Simulation summary

| crystal | symmetry | functional | cell volume per atom [Å³/atom] |
|---|---|---|---|
| MnNi2Al5 | I4/mmm | SOGGA | 13 |
| Nb3TiC2Sn2 | P3m1 | r2SCAN+SOC | 16 |
| Mo2WSe6 | C2/m | r2SCAN+rVV10 | 22 |
| Pt2ZnGe2 | P-3m1 | r2SCAN+D3(BJ) | 17 |